Computed values

Crystal, Case, Method, Remark, Relative energy (on-surface fluorine taken as zero) [eV]
subsurface interstitial F under the Si-terminated C49-TiSi2(021) surface, "axes a < c < b, the most weakly bound atom of an adsorbed layer of 9.8 F atoms/nm² (8 per cell), with the others left on the surface, most stable site 2.37 to 4.73 Å deep", r²SCAN+rVV10 on rescaled rev-vdW-DF2 geometries, the same calculation in rev-vdW-DF2 missed its lab check on pure metals; the real surface would probably be partly covered by its own adatoms, 3.66